Simulation summary

Within Boltzmann transport at a constant relaxation time (r²SCAN's bands fitted to HSE06's, with spin-orbit coupling), CdBe2Se3 (No. 43) (temperature: 900, bands: hse06, doping: 20) is found to have a S (p-type, 10²⁰ cm⁻³, 900 K, constant τ) of 268 μV/K, a hole m*_cond at p = 10²⁰ cm⁻³ and 900 K of 1.05 m_0, a p-type N_v*K* at 900 K and a carrier density of 10²⁰ cm⁻³ of 1.3, a p-type power factor maximised over carrier concentration at 900 K for a 10 fs scattering time of 26.4 μW/(cm K²), a doping-optimized p-type power factor along the most favorable axis at 900 K for a 10 fs scattering time of 35.4 μW/(cm K²) and a ratio of the maximum p-type power factor along the best axis to the worst-axis power factor at the same carrier concentration and 900 K of 2.7.